Simulation summary

Nb3MoSe8 [Pm] by r2SCAN+rVV10 => electron occupation of the 4d subshell per niobium atom 4.1, electron occupation of the 4d subshell per molybdenum atom 5.2, occupied Mo 4d band centre relative to E<sub>F</sub> -2.70 eV, electron occupation of the 4p subshell per selenium atom 4.3, occupied Se 4p band centre relative to E<sub>F</sub> -3.02 eV
Br8 Cs1 Ga2 Rb1 [R-3] by r2SCAN+rVV10 => electron occupation of the 4p subshell per gallium atom 1.6, electron occupation of the 4p subshell per bromine atom 5.4, DOS-weighted average of E − E<sub>VBM</sub> over occupied Br 4p states -1.06 eV
Hg1 I1 N1 O3 [Pnma] by r2SCAN+rVV10 => electron occupation of the 5d subshell per mercury atom 10, DOS-weighted average of E − E<sub>VBM</sub> over occupied Hg 5d states -5.41 eV, electron occupation of the 2p subshell per nitrogen atom 1.8, DOS-weighted average of E − E<sub>VBM</sub> over occupied N 2p states -7.70 eV, electron occupation of the 5p subshell per iodine atom 5.2, DOS-weighted average of E − E<sub>VBM</sub> over occupied I 5p states -1.52 eV
Fe1 K1 S3 V1 [P2<sub>1</sub>/m] by r2SCAN meta-GGA => electron occupation of the 3p subshell per potassium atom 6.0, DOS-weighted average of E − E<sub>VBM</sub> over occupied K 3p states -14.32 eV, electron occupation of the 3d subshell per iron atom 6.4, DOS-weighted average of E − E<sub>VBM</sub> over occupied Fe 3d states -3.80 eV, electron occupation of the 3d subshell per vanadium atom 3.7, DOS-weighted average of E − E<sub>VBM</sub> over occupied V 3d states -1.94 eV
ZnInAl [P21/m] by r2SCAN meta-GGA => electron occupation of the 3p subshell per aluminum atom 2.6, occupied Al 3p band centre relative to E<sub>F</sub> -4.01 eV
Hg1 I2 Mn1 [R-3m] by r2SCAN+U+rVV10 => electron occupation of the 5d subshell per mercury atom 10, DOS-weighted average of E − E<sub>VBM</sub> over occupied Hg 5d states -4.34 eV, electron occupation of the 3d subshell per manganese atom 5.2, DOS-weighted average of E − E<sub>VBM</sub> over occupied Mn 3d states -4.08 eV, electron occupation of the 5p subshell per iodine atom 5.5, DOS-weighted average of E − E<sub>VBM</sub> over occupied I 5p states -2.30 eV
F6 Hg3 Os1 [C2/m] by r2SCAN+rVV10 => electron occupation of the 5d subshell per mercury atom 10, occupied Hg 5d band centre relative to E<sub>F</sub> -7.11 eV, electron occupation of the 5d subshell per osmium atom 5.0, occupied Os 5d band centre relative to E<sub>F</sub> -5.78 eV, electron occupation of the 2p subshell per fluorine atom 5.5, occupied F 2p band centre relative to E<sub>F</sub> -5.49 eV
Fe1 Mo3 Ta6 [P2<sub>1</sub>/m] by r2SCAN meta-GGA => electron occupation of the 5d subshell per tantalum atom 4.0, occupied Ta 5d band centre relative to E<sub>F</sub> -2.10 eV, electron occupation of the 4d subshell per molybdenum atom 5.3, occupied Mo 4d band centre relative to E<sub>F</sub> -2.10 eV, electron occupation of the 3d subshell per iron atom 6.8, occupied Fe 3d band centre relative to E<sub>F</sub> -2.05 eV
MoB2O6 [Ibam] by r2SCAN meta-GGA => electron occupation of the 4d subshell per molybdenum atom 3.4, DOS-weighted average of E − E<sub>VBM</sub> over occupied Mo 4d states -4.70 eV, electron occupation of the 2p subshell per boron atom 1.0, DOS-weighted average of E − E<sub>VBM</sub> over occupied B 2p states -5.64 eV, electron occupation of the 2p subshell per oxygen atom 4.8, DOS-weighted average of E − E<sub>VBM</sub> over occupied O 2p states -3.08 eV
Ga1 Li1 Ni1 Zr1 [F-43m] by r2SCAN meta-GGA => electron occupation of the 4d subshell per zirconium atom 3.3, DOS-weighted average of E − E<sub>VBM</sub> over occupied Zr 4d states -1.59 eV, electron occupation of the 3d subshell per nickel atom 8.8, DOS-weighted average of E − E<sub>VBM</sub> over occupied Ni 3d states -1.72 eV, electron occupation of the 4s subshell per gallium atom 1.2, DOS-weighted average of E − E<sub>VBM</sub> over occupied Ga 4s states -6.45 eV
Br6 In1 K2 Na1 [P2<sub>1</sub>/c] by r2SCAN+rVV10 => electron occupation of the 3p subshell per potassium atom 6.0, DOS-weighted average of E − E<sub>VBM</sub> over occupied K 3p states -11.53 eV, electron occupation of the 5s subshell per indium atom 0.9, DOS-weighted average of E − E<sub>VBM</sub> over occupied In 5s states -5.26 eV, electron occupation of the 5p subshell per indium atom 1.5, electron occupation of the 4p subshell per bromine atom 5.6
Fr2CaBr2Cl2 [I4/mmm] by r2SCAN+rVV10 => electron occupation of the 4p subshell per bromine atom 5.8, DOS-weighted average of E − E<sub>VBM</sub> over occupied Br 4p states -0.38 eV, electron occupation of the 3p subshell per chlorine atom 5.8, DOS-weighted average of E − E<sub>VBM</sub> over occupied Cl 3p states -1.55 eV
Ba2 Cu2 Se5 U1 [C2/m] by r2SCAN+rVV10 => electron occupation of the 5p subshell per barium atom 6.0, DOS-weighted average of E − E<sub>VBM</sub> over occupied Ba 5p states -13.31 eV, electron occupation of the 3d subshell per copper atom 9.7, DOS-weighted average of E − E<sub>VBM</sub> over occupied Cu 3d states -2.28 eV, electron occupation of the 6d subshell per uranium atom 2.5, electron occupation of the 5f subshell per uranium atom 2.9
Ir1 Ta2 V1 [Fm-3m] by r2SCAN meta-GGA => electron occupation of the 5d subshell per tantalum atom 4.0, occupied Ta 5d band centre relative to E<sub>F</sub> -3.01 eV, electron occupation of the 3d subshell per vanadium atom 4.1, occupied V 3d band centre relative to E<sub>F</sub> -1.40 eV, electron occupation of the 5d subshell per iridium atom 7.7, occupied Ir 5d band centre relative to E<sub>F</sub> -4.50 eV
Fe7 N2 Pt1 [Fm-3m] by r2SCAN meta-GGA => electron occupation of the 3d subshell per iron atom 6.6, occupied Fe 3d band centre relative to E<sub>F</sub> -3.09 eV, electron occupation of the 5d subshell per platinum atom 9.1, occupied Pt 5d band centre relative to E<sub>F</sub> -3.64 eV, electron occupation of the 2p subshell per nitrogen atom 4.4, occupied N 2p band centre relative to E<sub>F</sub> -6.77 eV
C<sub>16</sub>H<sub>12</sub>CdN<sub>2</sub>O<sub>8</sub> [P2/c] by r2SCAN+rVV10 => electron occupation of the 2p subshell per carbon atom 2.6, DOS-weighted average of E − E<sub>VBM</sub> over occupied C 2p states -5.16 eV, electron occupation of the 2p subshell per oxygen atom 4.7, DOS-weighted average of E − E<sub>VBM</sub> over occupied O 2p states -2.48 eV
ScCo3 [P63/mmc] by r2SCAN meta-GGA => electron occupation of the 3d subshell per scandium atom 2.0, occupied Sc 3d band centre relative to E<sub>F</sub> -2.33 eV, electron occupation of the 3d subshell per cobalt atom 7.8, occupied Co 3d band centre relative to E<sub>F</sub> -2.79 eV
Cu4 Mo1 Pd5 [P4/mmm] by r2SCAN meta-GGA => electron occupation of the 4d subshell per molybdenum atom 5.1, occupied Mo 4d band centre relative to E<sub>F</sub> -2.62 eV, electron occupation of the 4d subshell per palladium atom 9.4, occupied Pd 4d band centre relative to E<sub>F</sub> -2.91 eV, electron occupation of the 3d subshell per copper atom 9.8, occupied Cu 3d band centre relative to E<sub>F</sub> -2.16 eV
Y1 Zn10 Zr1 [Pmmm] by r2SCAN meta-GGA => electron occupation of the 4d subshell per yttrium atom 2.8, occupied Y 4d band centre relative to E<sub>F</sub> -2.26 eV, electron occupation of the 4d subshell per zirconium atom 3.8, occupied Zr 4d band centre relative to E<sub>F</sub> -1.78 eV, electron occupation of the 3d subshell per zinc atom 10, occupied Zn 3d band centre relative to E<sub>F</sub> -7.83 eV
Co3IrGa4 [I4/mmm] by r2SCAN meta-GGA => electron occupation of the 4p subshell per gallium atom 2.3, occupied Ga 4p band centre relative to E<sub>F</sub> -4.79 eV
Au1 Ni1 Sn2 [Pmmn] by r2SCAN meta-GGA => electron occupation of the 5p subshell per tin atom 2.7, occupied Sn 5p band centre relative to E<sub>F</sub> -3.55 eV
Nb2 Ru1 Ta1 [P4/mmm] by r2SCAN meta-GGA => electron occupation of the 5d subshell per tantalum atom 4.0, occupied Ta 5d band centre relative to E<sub>F</sub> -2.02 eV, electron occupation of the 4d subshell per niobium atom 4.2, occupied Nb 4d band centre relative to E<sub>F</sub> -2.42 eV, electron occupation of the 4d subshell per ruthenium atom 7.2, occupied Ru 4d band centre relative to E<sub>F</sub> -2.95 eV
Cr1 Ga1 Ta1 [Imma] by r2SCAN meta-GGA => electron occupation of the 5d subshell per tantalum atom 4.0, occupied Ta 5d band centre relative to E<sub>F</sub> -1.95 eV, electron occupation of the 3d subshell per chromium atom 5.1, occupied Cr 3d band centre relative to E<sub>F</sub> -2.15 eV, electron occupation of the 4s subshell per gallium atom 1.0, occupied Ga 4s band centre relative to E<sub>F</sub> -7.65 eV
YAG (Y3Al5O12) [Ia-3d] by r2SCAN meta-GGA => electron occupation of the 4d subshell per yttrium atom 1.1, DOS-weighted average of E − E<sub>VBM</sub> over occupied Y 4d states -2.31 eV, electron occupation of the 3p subshell per aluminum atom 0.7, DOS-weighted average of E − E<sub>VBM</sub> over occupied Al 3p states -3.10 eV, electron occupation of the 2p subshell per oxygen atom 5.1, DOS-weighted average of E − E<sub>VBM</sub> over occupied O 2p states -1.88 eV
F7 Fr2 K1 Mn2 [I4/mmm] by r2SCAN+U => electron occupation of the 3p subshell per potassium atom 6.0, DOS-weighted average of E − E<sub>VBM</sub> over occupied K 3p states -12.39 eV, electron occupation of the 3d subshell per manganese atom 5.1, DOS-weighted average of E − E<sub>VBM</sub> over occupied Mn 3d states -1.68 eV, electron occupation of the 2p subshell per fluorine atom 5.8, DOS-weighted average of E − E<sub>VBM</sub> over occupied F 2p states -3.79 eV
Mg1 Pd2 Pt4 [C2/m] by r2SCAN meta-GGA => electron occupation of the 4d subshell per palladium atom 9.4, occupied Pd 4d band centre relative to E<sub>F</sub> -2.74 eV, electron occupation of the 5d subshell per platinum atom 9.0, occupied Pt 5d band centre relative to E<sub>F</sub> -3.13 eV
Li2 Sb1 Sc1 Se4 [P2/m] by r2SCAN meta-GGA => electron occupation of the 3d subshell per scandium atom 1.6, electron occupation of the 5s subshell per antimony atom 1.9, DOS-weighted average of E − E<sub>VBM</sub> over occupied Sb 5s states -8.31 eV, electron occupation of the 5p subshell per antimony atom 2.3, electron occupation of the 4p subshell per selenium atom 4.8, DOS-weighted average of E − E<sub>VBM</sub> over occupied Se 4p states -2.80 eV
Al2 Mn1 Ti3 [Cmmm] by r2SCAN meta-GGA => electron occupation of the 3d subshell per titanium atom 3.0, occupied Ti 3d band centre relative to E<sub>F</sub> -2.01 eV, electron occupation of the 3d subshell per manganese atom 6.0, occupied Mn 3d band centre relative to E<sub>F</sub> -1.92 eV, electron occupation of the 3p subshell per aluminum atom 2.5, occupied Al 3p band centre relative to E<sub>F</sub> -3.19 eV
Np1 Os1 Si1 [Pnma] by r2SCAN meta-GGA => electron occupation of the 3p subshell per silicon atom 2.5, occupied Si 3p band centre relative to E<sub>F</sub> -3.71 eV
Cs3 H9 Mg2 Sr1 [P-3m1] by r2SCAN meta-GGA => electron occupation of the 5p subshell per cesium atom 6.0, DOS-weighted average of E − E<sub>VBM</sub> over occupied Cs 5p states -7.38 eV, electron occupation of the 1s subshell per hydrogen atom 1.6, DOS-weighted average of E − E<sub>VBM</sub> over occupied H 1s states -1.10 eV
tetragonal Mo<sub>2</sub>N by r2SCAN meta-GGA => electron occupation of the 4d subshell per molybdenum atom 4.9, occupied Mo 4d band centre relative to E<sub>F</sub> -3.42 eV, electron occupation of the 2p subshell per nitrogen atom 4.0, occupied N 2p band centre relative to E<sub>F</sub> -6.79 eV
Ga1 Pd4 Sc2 Sn1 [R-3m] by r2SCAN meta-GGA => electron occupation of the 3d subshell per scandium atom 1.7, occupied Sc 3d band centre relative to E<sub>F</sub> -2.74 eV, electron occupation of the 4d subshell per palladium atom 9.3, occupied Pd 4d band centre relative to E<sub>F</sub> -3.58 eV, electron occupation of the 4s subshell per gallium atom 1.2, occupied Ga 4s band centre relative to E<sub>F</sub> -7.05 eV